First-principles data

Task: estimate the PBEsol result for tetragonal zinc tantalum sulfide ZnTa2S6 in P42/mnm.
Answer: heat of formation -0.76 eV per atom

Task: estimate the r²SCAN+rVV10 result for K4PdP2S8 in P-1.
Answer: heat of formation -1.06 eV per atom

Task: estimate the vdW-DF-C09 result for monoclinic zinc lead bismuth antimonide ZnPbBiSb in Cc.
Answer: heat of formation 0.22 eV per atom

Task: estimate the HSE06 result for tetragonal Ca-Zr-Ir compound CaZrIr2 in P4/mmm.
Answer: heat of formation -0.73 eV per atom

Q: What does LDA give for tetragonal lithium indium gallium selenide Li2InGaSe4 in I-42m?
A: The heat of formation is -0.86 eV per atom.

Task: estimate the PBEsol result for hexagonal La-Zr-Cu-Ga compound LaZrCu2Ga2 in P-6m2.
Answer: heat of formation -0.48 eV per atom

Q: What does r2SCAN give for tetragonal dysprosium yttrium vanadium oxide DyYV2O8 in I-4m2?
A: The heat of formation is -3.29 eV per atom.

Q: What does r²SCAN+SOC give for orthorhombic Sr-Cu-Ag compound SrCu3Ag2 in Imm2?
A: The heat of formation is 0.06 eV per atom.

Q: What does HSE06 give for rhombohedral hafnium gold carbide Hf2AuC in R3m?
A: The heat of formation is -0.71 eV per atom.

Task: estimate the PET-OMat-S (machine-learned potential) result for CaNiSiGe2 in I4mm.
Answer: heat of formation -0.44 eV per atom

Q: What does r²SCAN+rVV10 give for orthorhombic tantalum molybdenum silicide TaMoSi in Cmcm?
A: The heat of formation is -0.36 eV per atom.

Task: estimate the SG4 result for orthorhombic SiTe (silicon monotelluride) in Cmc21 (remark: doubtful: it includes the strain energy of another functional's geometry).
Answer: heat of formation 0.04 eV per atom

Task: estimate the r²SCAN+rVV10 result for orthorhombic Cd-Y-Al compound CdYAl4 in Immm (remark: doubtful: it includes the strain energy of another functional's geometry).
Answer: heat of formation -0.20 eV per atom

Q: What does HSE06 give for MgAuIn in F-43m (remark: doubtful: it includes the strain energy of another functional's geometry)?
A: The heat of formation is -0.41 eV per atom.

Q: What does HSE06 give for rhombohedral Ba-Mg-In compound Ba2Mg3In in R-3m?
A: The heat of formation is -0.23 eV per atom.

Task: estimate the r2SCAN result for MgHe2TiF6 in Fm-3m.
Answer: heat of formation -3.00 eV per atom

Task: estimate the MACE-MPA-0 (machine-learned potential) result for monoclinic Mn4ZnSSeTe3 in Cm (remark: not the ground state).
Answer: heat of formation -0.31 eV per atom

Q: What does SevenNet-0 (machine-learned potential) give for Ge5S2Se3 in R-3m?
A: The heat of formation is -0.18 eV per atom.

Q: What does PBEsol give for monoclinic Mg2Ge2P3N in C2?
A: The heat of formation is -0.33 eV per atom.

Q: What does LDA give for TaNbRu2 in P4/mmm?
A: The heat of formation is -0.26 eV per atom.

Q: What does LDA give for orthorhombic indium gallium phosphide InGa6P7 in Imm2?
A: The heat of formation is -0.39 eV per atom.

Q: What does HSE06 give for cubic hafnium indium boride Hf3InB in Pm-3m?
A: The heat of formation is -0.45 eV per atom.

Task: estimate the r²SCAN+D3(BJ) result for trigonal Ti2SSeTe2 in P3m1.
Answer: heat of formation -1.13 eV per atom

Q: What does OFR2 give for tetragonal Ba-Cu-Al compound Ba2CuAl7 in P-4m2?
A: The heat of formation is -0.26 eV per atom.